trigonal AsISe (P3m1) was studied in derived from diffusion Monte Carlo on cohesion (with LDA's fixed nodes, against r²SCAN+rVV10), where its downward DMC correction to the cohesive energy equals 0.25 eV atom⁻¹.

orthorhombic iodine (Cmce) was studied in derived from diffusion Monte Carlo on cohesion (with LDA's fixed nodes, against r²SCAN+rVV10), where its downward DMC correction to the cohesive energy equals 0.17 eV atom⁻¹.

orthorhombic iodine monobromide (Cmcm) was studied in derived from diffusion Monte Carlo on cohesion (with LDA's fixed nodes, against r²SCAN+rVV10), where its downward DMC correction to the cohesive energy equals 0.21 eV atom⁻¹.

Within derived from diffusion Monte Carlo on cohesion (with LDA's fixed nodes, against r²SCAN+rVV10), H (P63/mmc) is found to have a downward DMC correction to the cohesive energy of -0.04 eV atom⁻¹.

t-zirconia was studied in derived from diffusion Monte Carlo on cohesion (with LDA's fixed nodes, against r²SCAN+rVV10), where its downward DMC correction to the cohesive energy equals 0.05 eV atom⁻¹.

Within derived from diffusion Monte Carlo on cohesion (with LDA's fixed nodes, against r²SCAN+rVV10), trigonal BeCaHP (P3m1) is found to have a downward DMC correction to the cohesive energy of 0.32 eV atom⁻¹.

Within derived from diffusion Monte Carlo on cohesion (with LDA's fixed nodes, against r²SCAN+rVV10), trigonal Br₂CSc₂ (P-3m1) is found to have a downward DMC correction to the cohesive energy of 0.25 eV atom⁻¹.

Within derived from diffusion Monte Carlo on cohesion (with LDA's fixed nodes, against r²SCAN+rVV10), trigonal N₂SZr₂ (P-3m1) is found to have a downward DMC correction to the cohesive energy of -0.02 eV atom⁻¹.

Within derived from diffusion Monte Carlo on cohesion (with LDA's fixed nodes, against r²SCAN+rVV10), SrAlSiH (P3m1) is found to have a downward DMC correction to the cohesive energy of 0.24 eV atom⁻¹.

Within derived from diffusion Monte Carlo on cohesion (with LDA's fixed nodes, against r²SCAN+rVV10), monoclinic ditellurium bromide (C2/m) is found to have a downward DMC correction to the cohesive energy of 0.18 eV atom⁻¹.

Within derived from diffusion Monte Carlo on cohesion (with LDA's fixed nodes, against r²SCAN), antifluorite dicalcium silicide is found to have a downward DMC correction to the cohesive energy of 0.20 eV atom⁻¹.

Within derived from diffusion Monte Carlo on cohesion (with LDA's fixed nodes, against r²SCAN), trigonal BaMg₂P₂ (P-3m1) is found to have a downward DMC correction to the cohesive energy of 0.10 eV atom⁻¹.

trigonal BaBeHP (P3m1) was studied in derived from diffusion Monte Carlo on cohesion (with LDA's fixed nodes, against PBE), where its downward DMC correction to the cohesive energy equals 0.07 eV atom⁻¹.

monoclinic antimony(III) oxyfluoride (P2₁/m) was studied in derived from diffusion Monte Carlo on cohesion (with LDA's fixed nodes, against r²SCAN+rVV10), where its downward DMC correction to the cohesive energy equals 0.16 eV atom⁻¹.

AsSeBr (P3m1) was studied in derived from diffusion Monte Carlo on cohesion (with LDA's fixed nodes, against r²SCAN+rVV10), where its downward DMC correction to the cohesive energy equals 0.20 eV atom⁻¹.

rhombohedral NaS₂Sc (R-3m) was studied in derived from diffusion Monte Carlo on cohesion (with LDA's fixed nodes, against r²SCAN+rVV10), where its downward DMC correction to the cohesive energy equals 0.25 eV atom⁻¹.